Computed values

1. CaAg (space group Cmcm), r2SCAN structure, axes a < c < b: PBEsol + Boltzmann transport with a constant mean free path (remark: the same calculation in r2SCAN missed its lab check; a component's sign depends on the scattering that is assumed) 295 K ordinary Hall coeff. (low field, B along a, − for electrons, + for holes) 0.014 ×10⁻¹⁰ m³/C, ordinary low-field Hall coefficient RH for B ∥ b at 295 K (negative for electrons) 0.125 ×10⁻¹⁰ m³/C, ordinary Hall resistivity per unit field ρH/B at 295 K for weak B along c (negative for electron-like conduction) -1.88 ×10⁻¹⁰ m³/C, ordinary Hall coefficient R0 in the weak-field limit at 295 K, averaged over directions (negative for electron-like carriers) -0.581 ×10⁻¹⁰ m³/C
2. interstitial H at the Σ3 (111)[1-10] symmetric tilt grain boundary in fluorite NiSi2, 0.88 nm² per solute atom: RPBE (remark: not checked against measurements) ΔE_seg for the preferred segregation site, vs an interstitial site in bulk NiSi2 (<0 = bound) -1.37 eV
3. monoclinic Al8Mo3 (space group C2/m, #12), stoichiometric, monoclinic cell with β = 101°: RPBE + transition-state theory with r²SCAN vibrations (remark: the same calculation in r2SCAN missed its lab check on diffusion in compounds; a lower path may exist) Ea of Al net-transport diffusivity (not tracer) at 300 °C, ∥ c 2.94 eV, base-10 logarithm of the net-transport diffusion coefficient of aluminum along [001], as distinct from its tracer value, in cm²/s at 100 °C -41.9, base-10 logarithm of the net-transport diffusion coefficient of aluminum along [001], as distinct from its tracer value, in cm²/s at 300 °C -28.0, base-10 logarithm of the net-transport diffusion coefficient of aluminum along [001], as distinct from its tracer value, in cm²/s at 400 °C -24.2
4. P42/nmc tetragonal ZrO2, Ba on 3.12% of cation sites, compensating O vacancies on 1.56% of O sites, -3% biaxial strain relative to the polar phase's (001) plane, lowest-energy orientation for this phase, one Zr31BaO63 SQS cell: DFT-r2SCAN (remark: the same calculation in r2SCAN+rVV10 missed its lab check; functionals disagree widely) εr^S (static, mean) 69.9, out-of-plane static permittivity at constant strain, with the four-fold axis perpendicular to the film 20.6, smallest eigenvalue of the static εr tensor at zero strain change 20.4, intermediate principal value of the clamped static dielectric tensor 68.0, ε_max^S (static, largest principal value) 121.3
5. the gas-phase ligand exchange Ir(acac)(CO)2 + Al(C2H5)3 → Ir(C2H5)(CO)2 + Al(C2H5)2(acac), acac: acetylacetonate: ωB97M-V//ωB97X-D3(BJ) (remark: not checked against measurements) reaction enthalpy ΔHr (298 K) -102.4 kJ/mol, ΔrG(100 °C, 1 bar) -99.8 kJ/mol, ΔrG(200 °C, 1 bar) -99.5 kJ/mol, ΔrG(300 °C, 1 bar) -99.4 kJ/mol, ΔrG(400 °C, 1 bar) -99.3 kJ/mol
6. a free-standing (110) film of 2 cation layers cut from α-PbO2-type (Pbcn) TiO2, indexed on a 4.5 × 5.5 × 4.9 Å cell, bare: r²SCAN+rVV10 (remark: not checked against measurements; the k-mesh can miss a band edge) depth of the bulk conduction band minimum below the mean vacuum level of the two faces 4.22 eV
7. reaction hfac* + O* → CF3C(O)CC(CF3)O* + OH* on Ir(111), hfac: hexafluoroacetylacetonate: harmonic transition-state theory on rev-vdW-DF2 (remark: this method missed its lab check on barriers) log10 of the forward reaction rate per site in s⁻¹ at unit coverages and 200 °C 2.0, log10 of the forward reaction rate per site in s⁻¹ at unit coverages and 300 °C 4.1, log10 of the forward reaction rate per site in s⁻¹ at unit coverages and 400 °C 5.5, log10 of the reverse rate coefficient in s⁻¹ per surface site at 300 °C, for unit coverages of the reacting species 4.8
8. (001)-(2×1) surface of Si, clean away from the reaction site, reaction SiH2* → SiH* + H* (decomposition of an adsorbed fragment; the group's H moves to a surface Si atom that is bonded to its site) bridging neighbouring atoms of two dimers in one row (Si and Ge), 2.36 nm² supercell: r²SCAN+rVV10 (remark: not checked against measurements; a state with two lone dangling bonds may have a lower, spin-polarized form) energy change of the reaction 0.16 eV
9. isolated Ca atom on free-standing monolayer 1H-MoS2 containing a tilt grain boundary of misorientation angle 21.8° made of 5- and 7-membered rings with S-S homoelemental bonds, adsorption site, 120-atom periodic sheet: HSE06+rVV10 on r²SCAN+rVV10 geometries (remark: the cell has a second, opposite boundary; the spin state depends on the k-mesh) E_HOMO − E_vac (atom side) -5.25 eV, LUMO energy relative to the vacuum level on the atom's side -4.86 eV
10. gaseous NiCl2, 10 Pa in 100 Pa of N2: ωB97M(2)//PBE0-D3(BJ) (remark: not checked against measurements; a ground state's spin is unsure) base-10 logarithm of the equilibrium fraction of formula units that are monomeric at 100 °C -3.6, base-10 logarithm of the equilibrium fraction of formula units that are monomeric at 200 °C -1.6, base-10 logarithm of the equilibrium fraction of formula units that are monomeric at 300 °C -0.4, base-10 logarithm of the equilibrium fraction of formula units that are monomeric at 400 °C 0.0
11. bare SnO2 rutile (110) surface, Cl atom (in ClMoO2; bonded to Mo, and to Sn of the surface) of the adsorbed product of the step MoO2Cl2 → MoO2Cl* + Cl*, θ = 0.78 nm⁻²: PBEsol ΔSCF on r²SCAN+rVV10 geometries (remark: not checked against measurements; the product may have lower forms) EB(Cl 2p3/2) − EB(Cl 2p3/2, Cl bonded to Mo in MoO2Cl2 gas) -1.23 eV
12. CH3NC(CH3)O(a) → CH3C(O)NCH2(a) + H(a) on the Ru(0001) facet: r²SCAN+rVV10//rev-vdW-DF2 (remark: not checked against measurements) ΔE_rxn (species adsorbed separately) -0.34 eV